Q: What does DFT-r2SCAN give for an O vacancy with added H and F near the interface of Al2O3 on GaN(0001) (Ga-face (0001) GaN/a-Al₂O₃ interface 1, 0.8 Å into the Al₂O₃) (remark: one site in one model; a lower structure may be missing; not checked against measurements)?
A: The passivation reaction energy (negative if exothermic) exchanging atoms with H2 molecules and F2 molecules (Fermi level at mid-gap of GaN) is -5.31 eV and the passivation reaction energy (negative if exothermic) from HF (Fermi level at mid-gap of GaN) is -2.50 eV.